Within r2SCAN, NaAsS2 (P21/c) is found to have an average Bader volume per Na atom of 9.6 Å^3, an average Bader volume per As atom of 21.4 Å^3 and an average Bader volume per S atom of 31.8 Å^3. Within r2SCAN, SrLa4In5 (P4/mmm) is found to have an average Bader volume per Sr atom of 21.6 Å^3, an average Bader volume per La atom of 26.5 Å^3 and an average Bader volume per In atom of 37.4 Å^3.